Calculated properties

the 180° domain boundary on (10-10) in wurtzite Ga0.685Sc0.315N (inversion domain boundary of zigzag IDB* type, one randomly generated alloy arrangement with 216 sites) was studied in r²SCAN+rVV10, where its single-domain lattice parameter a equals 3.293 Å and its single-domain lattice constant c equals 5.188 Å.
Gd-doped layered hexagonal Al0.83Sc0.17N (4.17% of cation sites, layers held flat) (σ = 0, single SQS configuration, Al38Sc8Gd2N48) was studied in LDA (remark: not checked against measurements), where its lattice constant a equals 3.371 Å and its lattice parameter c equals 4.239 Å.
Within r2SCAN, ZrO2:Nd (Pca2₁, 6.25% cation-site substitution, 1.56% of O sites vacant for charge balance) ((111) film, in-plane biaxial strain 0%, a single quasi-random Zr30Nd2O63 configuration) (remark: not checked against measurements) is found to have a lattice constant a of 5.306 Å, a lattice constant b of 5.098 Å and a lattice parameter c of 5.142 Å.
polar orthorhombic (Pca21) ZrO2 with Al on 6.25% of the cation sites and Ta on 6.25% of the cation sites (stress-free, one quasi-random Zr28Al2Ta2O64 cell) was studied in r2SCAN (remark: not checked against measurements), where its lattice constant a equals 5.295 Å, its lattice constant b equals 5.030 Å and its lattice parameter c equals 5.070 Å.
Within LDA, layered hexagonal (held flat) GaN with Lu on 16.7% of the cation sites (clamped to the wurtzite phase's (0001) plane at -3% biaxial strain, one quasi-random Ga40Lu8N48 cell) (remark: not checked against measurements) is found to have a lattice constant a of 3.141 Å and a lattice parameter c of 5.751 Å.
Within PBEsol, anatase (TiO2)_8 containing 2 substitutional Ce at Ti positions (one special quasirandom structure, stress-free, space group P-1, axes of the ideal anatase cell ordered a ≤ b) (remark: not checked against measurements; the anatase cell is partly reconstructed) is found to have an a of 3.722 Å, a lattice parameter b of 3.838 Å, a c of 10.595 Å, a V/Z of 37.18 Å3 and a greatest deviation of any interaxial angle from 90° of 10.3 degrees.
Cr3Si-type Nb3Si was studied in r2SCAN (remark: the lattice has imaginary phonons at 295 K in one or more functionals), where its a equals 5.099 Å. In the lab, Nb3Si (Pm-3n) shows a = 5.12 Å (A15, metastable, made by explosive compression).
Within r²SCAN+rVV10, BiScO3 with the perovskite structure (R3c, stress-free, axes apc ≤ bpc ≤ cpc) is found to have an a of 4.076 Å, a lattice parameter b of 4.076 Å, a c of 4.076 Å and a V/Z of 67.71 Å3.
ZrO2:Bi (Pca2₁, 18.8% cation-site substitution, 4.69% of O sites vacant for charge balance) (σ = 0, single SQS configuration, Zr26Bi6O61) was studied in LDA (remark: not checked against measurements; a more distorted form of the stress-free polar phase is lower), where its lattice constant a equals 5.300 Å, its lattice constant b equals 5.088 Å and its lattice parameter c equals 5.110 Å.
Within PBEsol, wurtzite AlN with germanium substituted on 6.25% of cation sites and a compensating cation-vacancy concentration of 2.08% of cation sites (σ = 0, single SQS configuration, Al44Ge3N48) (remark: not checked against measurements) is found to have a lattice constant a of 3.118 Å and a lattice parameter c of 4.990 Å.
Within r2SCAN, HfO2:Sr (Pca2₁, 6.25% cation-site substitution, 3.12% of O sites vacant for charge balance) ((001) film, in-plane biaxial strain +2%, a single quasi-random Hf30Sr2O62 configuration) (remark: not checked against measurements) is found to have a lattice constant a of 5.379 Å, a lattice constant b of 5.136 Å and a lattice parameter c of 5.056 Å.
B-doped zinc-blende GaN (16.7% of cations replaced) (σ = 0, single SQS configuration, Ga40B8N48) was studied in r²SCAN+rVV10 (remark: not checked against measurements), where its lattice constant a equals 4.344 Å.